Calculated properties

Zr4FeCo intermetallic (#97), molybdenum replacing zirconium, 1/16 substitution
functional: SOGGA
density of states within about 0.4 eV of the Fermi level: 1.132 states/eV per atom

Ta2CrMn3 (R-3m), W substituting for Ta, 1 in 8
functional: PBEsol
density of states within about 0.4 eV of the Fermi level: 1.288 states/eV per atom
spin polarisation near the Fermi level: 5.71 %
net spin moment of the cell: 9.293 μB
largest spin moment on one atom: 0.791 μB

La3NiAl5 (P-62m), Sn substituting for Al (6-fold site), 6.67% Sn
functional: r²SCAN
density of states within about 0.4 eV of the Fermi level: 0.588 states/eV per atom

Ca2Zn7Al intermetallic (#115)
functional: SCAN+rVV10
density of states within about 0.4 eV of the Fermi level: 0.421 states/eV per atom

manganese iron germanide (Mn2Fe3Ge3) (#166)
functional: PBEsol
remark: doubtful
density of states within about 0.4 eV of the Fermi level: 0.750 states/eV per atom
spin polarisation near the Fermi level: 29.93 %
largest spin moment on one atom: 2.448 μB
magnetocrystalline anisotropy (positive for an easy axis): 0.019 meV/atom
magnetocrystalline anisotropy per volume (positive for an easy axis): 0.271 MJ/m³
orbital moment of the most magnetic element: 0.013 μB

barium niobium oxide (BaNb5O8) (#83)
functional: HSE06
density of states within about 0.4 eV of the Fermi level: 0.128 states/eV per atom

Mg2Y2Rh4Sn3Si (#8)
functional: r²SCAN
density of states within about 0.4 eV of the Fermi level: 0.450 states/eV per atom
energy of mixing from MgYRh2Sn2 and MgYRh2Si2 in the P-3m1 structure: 1.569 meV/atom

SrNiO3 (strontium nickelate) (#221), neutral vacancy on the strontium sublattice, 40-atom simulation cell
functional: PBEsol
remark: doubtful
density of states within about 0.4 eV of the Fermi level: 1.021 states/eV per atom
spin polarisation near the Fermi level: -31.30 %
net spin moment of the cell: 6.837 μB
largest spin moment on one atom: 0.285 μB

Sc3ZrSn2 intermetallic (#115), hafnium replacing zirconium, 1/4 substitution
functional: r2SCAN+D3(BJ)-ATM
density of states within about 0.4 eV of the Fermi level: 0.725 states/eV per atom

Cd5Pb3S2Se2Te4 (Fmmm)
functional: PBEsol
density of states within about 0.4 eV of the Fermi level: 0.184 states/eV per atom

Ru6IrAg intermetallic (#123), neutral oxygen interstitial defect, 32-atom simulation cell
functional: HSE12s
density of states within about 0.4 eV of the Fermi level: 0.855 states/eV per atom

LaCoNi intermetallic (#187), zinc replacing cobalt, 1/8 substitution
functional: HSE06
density of states within about 0.4 eV of the Fermi level: 0.508 states/eV per atom
spin polarisation near the Fermi level: -12.92 %
net spin moment of the cell: 13.57 μB
largest spin moment on one atom: 2.059 μB

Sc2Fe4SiGeC2 (#38)
functional: HSE06
density of states within about 0.4 eV of the Fermi level: 0.441 states/eV per atom
energy of mixing from ScFe2SiC and ScFe2GeC in the Cmcm structure: 163.2 meV/atom

Hf3Zr5N8 (P-1)
functional: r²SCAN
density of states within about 0.4 eV of the Fermi level: 0.301 states/eV per atom

Hf4Ti2CN5 (#1), neutral vacancy on the hafnium sublattice (site 2 of 4), 24-atom simulation cell
functional: r²SCAN
density of states within about 0.4 eV of the Fermi level: 0.270 states/eV per atom

zirconium nickel silicide (ZrNi2Si2) (#139)
functional: HSE06
density of states within about 0.4 eV of the Fermi level: 0.387 states/eV per atom

YCuAl intermetallic (#189)
functional: HSE06
density of states within about 0.4 eV of the Fermi level: 0.391 states/eV per atom

Y2Pd6In intermetallic (#164)
functional: LDA+U
density of states within about 0.4 eV of the Fermi level: 0.382 states/eV per atom

Mg2Ga9Al intermetallic (#123)
functional: r2SCAN+D3(BJ)
density of states within about 0.4 eV of the Fermi level: 0.357 states/eV per atom

TaSn4S6Se4 (#156), arsenic replacing sulfur (site 6 of 6), 1/18 substitution
functional: HSE06+D3(BJ)
density of states within about 0.4 eV of the Fermi level: 0.215 states/eV per atom

Ti2ZnAl3 (P63/mmc), neutral Al-on-Zn antisite, 36-atom cell
functional: HSE06
density of states within about 0.4 eV of the Fermi level: 0.437 states/eV per atom

MgAu6Ag (P-6m2), neutral Au vacancy (site 1 of 2), 24-atom cell
functional: r2SCAN+SOC
density of states within about 0.4 eV of the Fermi level: 0.269 states/eV per atom

Ca8Pd6CuAg intermetallic (#42)
functional: PBEsol
density of states within about 0.4 eV of the Fermi level: 0.365 states/eV per atom
energy of mixing from Ca4Pd3Cu and Ca4Pd3Ag in the Pmm2 structure: 0.781 meV/atom

Mn2Ir2Co2GaSi (#115), copper replacing gallium, 1/4 substitution
functional: r2SCAN+rVV10
density of states within about 0.4 eV of the Fermi level: 0.458 states/eV per atom
spin polarisation near the Fermi level: 33.42 %
net spin moment of the cell: 35.63 μB
largest spin moment on one atom: 3.493 μB

CaMg2Pt9 intermetallic (#166), neutral vacancy on the platinum sublattice (12-fold site), 36-atom simulation cell
functional: r²SCAN
density of states within about 0.4 eV of the Fermi level: 0.560 states/eV per atom

V7Ni intermetallic (#139), copper replacing nickel, 1/4 substitution
functional: PBEsol
density of states within about 0.4 eV of the Fermi level: 1.129 states/eV per atom

scandium zirconium telluride (ScZrTe) (#129), hafnium replacing scandium, 1/8 substitution
functional: r2SCAN+SOC
density of states within about 0.4 eV of the Fermi level: 0.643 states/eV per atom

phi-AgIn2, ruthenium replacing indium, 25% Ru doping
functional: LDA
density of states within about 0.4 eV of the Fermi level: 0.562 states/eV per atom

La2IrAu3Al4 intermetallic (#21), gallium replacing gold (4-fold site), 1/9 substitution
functional: PBEsol
remark: doubtful: the average over energy may be far from the value at the Fermi level itself, and can even change the other way
density of states within about 0.4 eV of the Fermi level: 0.567 states/eV per atom

Sc6Si2Te3Se (#2), neutral tellurium on the scandium site (next to 1 Se, 2 Si and 3 Te), 36-atom simulation cell
functional: TM
density of states within about 0.4 eV of the Fermi level: 0.361 states/eV per atom

MgHf2C (P63/mmc), neutral Mg vacancy, 32-atom cell
functional: PBEsol
density of states within about 0.4 eV of the Fermi level: 0.644 states/eV per atom

Zr5Ge2Sb (Fmmm), neutral Zr interstitial, 32-atom cell
functional: HSE12
density of states within about 0.4 eV of the Fermi level: 0.503 states/eV per atom